{"compound": "Hf5Mn4Zn", "space_group": "P4/mmm, tetragonal", "method": "r2SCAN meta-GGA", "magnetic moment per atom [μB per atom]": 0.54}
{"compound": "Ir2PdY3", "space_group": "P4/mmm, tetragonal", "method": "r2SCAN meta-GGA", "maximum ρλ over the transport axes [×10⁻¹⁶ Ω m²]": 18.1}